DFT results

According to r2SCAN, ordered Cd0.75Hg0.25O(010) [Pmn21] (t_film = 12.7 Å) has a mean nearest-neighbour (NN) spacing of 2.147 Å, a vertical distance between the film's topmost and bottommost nuclei of 10.79 Å and a shortest interatomic distance d_min of 2.084 Å.
According to HSE12, the (100) surface of MgPt5Al2 [I4/mmm] (4.0 Å film) (remark: doubtful) has a work function Φ of 4.6 eV.
At the PBEsol level, a neutral U-site vacancy in UOTe [P4/nmm] (supercell size: 24 atoms) (remark: doubtful) shows a DOS within ~0.4 eV of E_F of 1.501 states/eV per atom and an electron spin polarization in an energy window around E_F of 83.15 %.
According to PET-OMat-S+D3(BJ) (machine-learned potential), a P atom occupying a Sb lattice site in La2CuSbS5 [Ima2] (on 1 of 4 sublattice sites) has an energy of substitution of 0.4 eV.
According to HSE03, SrMgPtGa2(100) [Imm2] (t_film = 8.7 Å) has a computed electronic band gap of 0.0 eV.
At the HISS level, PdPS [Pbcn] shows a computed smallest direct gap of 2.717 eV. Measurements on it find a band gap of 1.4 eV (single crystal, 300 to 450 K, thermal gap, twice the activation energy, resistivity vs temperature).
At the HISS level, RuFe2Al3(110) [P4/mmm] (t_film = 4.1 Å) shows a computed electronic band gap of 0.0 eV.
At the HSE06 level, Ir substituting for Mo in β-MoSi2 [P6222] (1 in 9) shows a computed HOMO-LUMO energy gap ΔE_HL of 0.000 eV.
According to HSE12, VRh3(0001) [P63/mmc] (t_film = 12.8 Å) has a work function Φ of 5.2 eV.
According to HSE06, ordered AlP0.4As0.6(100) [C2] (t_film = 8.8 Å) has a computed smallest direct gap of 1.038 eV.
According to HSE06, a neutral P-site vacancy (site 4 of 5) in a sheet of AsP5 (supercell size: 30 atoms) (remark: doubtful) has an EA of 4.5 eV.
According to PET-OMat-S+D3(BJ) (machine-learned potential), a neutral I-site vacancy in Ag2HgI4 [I-4] (35-atom supercell, elemental reference states) has a ΔE_f of 2.2 eV.
At the PBEsol level, SrNiGa3(100) [I4mm] (t_film = 8.5 Å) shows a DOS within ~0.2 eV of E_F of 0.611 states/eV per atom.
At the HSE06 level, Co3PdNi(11-20) [R3m] (t_film = 6.4 Å) (remark: doubtful: it includes the strain energy of another functional's geometry) shows a specific surface energy of 1.4 J/m^2.
According to r2SCAN, Sc2CrMnCSi2 [Cm] (remark: doubtful) has a net magnetic moment μ of 0.0 Bohr magnetons per atom.
At the vdW-DF3-opt1 level, the (10-10) surface of CaNi2Ga [P63/mmc] (3.5 Å film) (remark: doubtful: it includes the strain energy of another functional's geometry) shows a specific surface energy of 1.7 J/m^2.
At the HISS level, Zn substituting for Ta in Ba2BiTaO6 [R-3] (1 in 4) (remark: doubtful) shows a net spin magnetisation per cell of 0.250 μB and a maximum local spin moment of 0.023 μB.
At the PET-OMat-S (machine-learned potential) level, SrCuMnGe2 [I-4m2] shows a second-order elastic constant C44 of 51.04 GPa, a Poisson's ratio (Voigt–Reuss–Hill average) of 0.225, a longitudinal sound speed in the polycrystalline material of 4.489 km s⁻¹, a polycrystalline transverse sound velocity of 2.675 km s⁻¹ and a Debye temperature (elastic) of 327.9 K.
At the WC level, a Pb atom occupying a Mg lattice site in ordered Mg0.25Zn0.75Pd [P4/mmm] (dopant: Pb, 25%) shows a DOS within ~0.4 eV of E_F of 0.263 states/eV per atom.
At the r2SCAN level, a Fe atom occupying a Zn lattice site (next to 4 Se) in HgZn2Se2Te [P3m1] (on 1 of 8 sublattice sites) (remark: doubtful: the run may have ended in a false, metastable or unconverged electronic or spin state) shows a computed width of the largest electronic gap close to E_F of 0.403 eV and a computed HOMO-LUMO energy gap ΔE_HL of 0.000 eV.
According to r2SCAN, Ti2VSi2Ge [Cmmm] has a formation energy of -0.4 eV/atom.
At the HISS level, K3PdH5 [P4/mbm] shows a computed width of the largest electronic gap close to E_F of 4.668 eV and a computed HOMO-LUMO energy gap ΔE_HL of 4.668 eV.
According to LDA, a neutral Zr-site vacancy (site 3 of 3) in ordered Hf0.25Zr0.75O2 [Cm] (supercell size: 36 atoms) has a net spin magnetisation per cell of 1.999 μB and a maximum local spin moment of 0.519 μB.
According to HSE06, ZrRu2Si2 [I4/mmm] has a formation energy of -1.0 eV/atom.
According to v2-sregTM, NdAlH6(11-20) [R-3m] (t_film = 15.7 Å) has a computed electronic band gap of 1.3 eV.
According to OFR2, the (001) surface of RhPt3In [Cmcm] (7.9 Å film) (remark: doubtful: it includes the strain energy of another functional's geometry) has a specific surface energy of 1.9 J/m^2.
According to r2SCAN, Cd substituting for Ag in Rb3KAg2P2 [Pm] (1 in 8) has an energy of substitution of 0.9 eV.
According to vdW-DF, a neutral Cu-site vacancy (9-fold site) in Sr5Cu3 [Fmmm] (in the copper-rich limit, using a cell of 32 atoms) (remark: doubtful: it includes the strain energy of another functional's geometry) has a ΔE_f of 0.9 eV.
At the LDA level, ZrNH [P4/nmm] shows a V/N of 11 Å3/atom.
According to r2SCAN, Ba2SrFe2SnO9 [P-3m1] has a second-order elastic constant C13 of 86.28 GPa, a second-order elastic constant C33 of 310.1 GPa, a second-order elastic constant C44 of 85.58 GPa, a maximum local spin moment of 3.396 μB, a Poisson's ratio (Voigt–Reuss–Hill average) of 0.253 and a longitudinal sound speed in the polycrystalline material of 6.648 km s⁻¹.
At the HSE06 level, As substituting for Cu in Cu [Fm-3m] (1 in 27) (remark: doubtful: it includes the strain energy of another functional's geometry) shows an energy of substitution of 0.0 eV.
At the r2SCAN level, the (100) surface of YNi4Sb2 [P42/mnm] (11.1 Å film) (remark: doubtful: the cells may differ in a second way, such as a distortion that only some of them made, so their differences needn't come from the stated change) shows a DOS within ~0.2 eV of E_F of 0.851 states/eV per atom.